monoclinic HfO2 (space group P21/c), In on Hf's site next to Ta on Hf's site, charge -1, spin 1/2, about C1 symmetry, nucleus: Ta with 7 O at 2.01 to 2.23 Å, part of the defect and with the most spin by r2SCAN on HSE06 geometries → Voronoi spin population of the atom 0.645 electrons